Calculated properties

PBE+D4 gives In₆Al₂N₇As in Cm, No. 8 (sheared by +1.12% between the [001] and [010] axes) a density of states within about 0.4 eV of the Fermi level of 0.059 states/eV per atom.